Computed values

* half-Heusler LiMgBi: r²SCAN+rVV10 ΔH<sub>f</sub> -0.35 eV per atom
* Fe<sub>2</sub>Cr<sub>3</sub>O<sub>8</sub> (space group No. 12): r²SCAN+U ΔH<sub>f</sub> -2.01 eV per atom
* CuSiO<sub>3</sub> (space group No. 51): vdW-DF3-opt2 ΔH<sub>f</sub> -1.95 eV per atom
* Li<sub>2</sub>TiSiO<sub>5</sub> (space group No. 15): r²SCAN ΔH<sub>f</sub> -2.88 eV per atom
* La2CrVO6 (space group P21/c): r²SCAN+U ΔH<sub>f</sub> -3.23 eV per atom
* Sr<sub>4</sub>ZrRu<sub>3</sub>O<sub>12</sub> (space group No. 14): r²SCAN ΔH<sub>f</sub> -2.44 eV per atom
* CsSrBr<sub>3</sub> (space group No. 127): optB86b-vdW ΔH<sub>f</sub> -2.08 eV per atom
* CdMoTeO6 (space group P-421m): GGA-PBE ΔH<sub>f</sub> -1.50 eV per atom
* Li<sub>4</sub>SmTl<sub>4</sub>Pb (space group No. 83): r²SCAN ΔH<sub>f</sub> -0.31 eV per atom
* VCuZn2Ga2 (space group C2/m): r²SCAN ΔH<sub>f</sub> -0.02 eV per atom
* V<sub>2</sub>SI<sub>2</sub> (space group No. 70): r²SCAN ΔH<sub>f</sub> -0.73 eV per atom
* Rb<sub>5</sub>Ni<sub>2</sub>Pd<sub>3</sub>F<sub>15</sub> (space group No. 166): r²SCAN+U ΔH<sub>f</sub> -2.35 eV per atom
* BaAg2Se2 (space group P-3m1): r²SCAN ΔH<sub>f</sub> -1.04 eV per atom
* MgCoSi (space group No. 74): r²SCAN ΔH<sub>f</sub> -0.25 eV per atom
* Sr2CdI6 (space group P-31m): r²SCAN+rVV10 ΔH<sub>f</sub> -1.50 eV per atom
* K<sub>2</sub>HfSb<sub>2</sub> (space group No. 72): GGA-PBE ΔH<sub>f</sub> -0.45 eV per atom
* W3MoSi8 (space group P4/mmm): r²SCAN ΔH<sub>f</sub> -0.35 eV per atom
* BiBO<sub>3</sub> (space group No. 182): HSE06+D3 ΔH<sub>f</sub> -1.87 eV per atom
* Sb<sub>2</sub>O<sub>5</sub> (space group No. 15): r²SCANh ΔH<sub>f</sub> -1.41 eV per atom; vs measured: formation enthalpy = -230.8 kcal/mol
* Zn<sub>3</sub>SnO<sub>2</sub>N<sub>2</sub> (space group No. 6): r²SCAN ΔH<sub>f</sub> -0.82 eV per atom
* Ba<sub>2</sub>PbHfO<sub>6</sub> (space group No. 155): HSE06 ΔH<sub>f</sub> -2.57 eV per atom
* Mn<sub>2</sub>C (space group No. 60): r²SCAN ΔH<sub>f</sub> -0.05 eV per atom
* CoNbCl<sub>6</sub> (space group No. 146): r²SCAN+U ΔH<sub>f</sub> -1.32 eV per atom
* LiCa<sub>2</sub>Zn (space group No. 51): r²SCAN ΔH<sub>f</sub> -0.10 eV per atom
* NaTmS<sub>2</sub> (space group No. 166): r²SCAN ΔH<sub>f</sub> -2.16 eV per atom
* AlTaO<sub>4</sub> (space group No. 65): GGA-PBE ΔH<sub>f</sub> -2.86 eV per atom
* MnNb2O7 (space group C2/c): r²SCAN+U ΔH<sub>f</sub> -2.60 eV per atom
* Rb3Mn2Pd2F12 (space group Pmm2): r²SCAN+U ΔH<sub>f</sub> -2.52 eV per atom
* NiCr<sub>2</sub>SiO<sub>6</sub> (space group No. 2): r²SCAN+U ΔH<sub>f</sub> -2.29 eV per atom
* LiCaBi (space group No. 216): r²SCAN ΔH<sub>f</sub> -0.86 eV per atom
* CuMo<sub>3</sub>S<sub>4</sub> (space group No. 2): r²SCAN+rVV10 ΔH<sub>f</sub> -0.71 eV per atom
* BaCu<sub>2</sub>Zn<sub>3</sub> (space group No. 63): r²SCAN ΔH<sub>f</sub> -0.19 eV per atom